According to rev-vdW-DF2//r2SCAN+rVV10, the reaction Ru(tmm)(CO)3 → C7H5O3Ru* + H* (by C-H scission; Ru(tmm)(CO)3 = tricarbonyl(trimethylenemethane)ruthenium) on Ru(0001), with a full layer of H in fcc hollows (1.01 nm² cell) (remark: r2SCAN+rVV10 missed its lab check on barriers) has a transition-state energy relative to the adsorbed state of 1.96 eV and a transition-state energy relative to the separated reactants of 1.55 eV.